First-principles data

Within rVV10, Bi4Sb2S3 [P-3m1] (remark: without LO-TO splitting) is found to have a highest Γ-point phonon frequency of 207 cm⁻¹.
Within HISS, YPt2Cu [P4/mmm] (at the lattice parameters of YPt2Pd) (remark: without LO-TO splitting) is found to have a highest Γ-point phonon frequency of 205 cm⁻¹.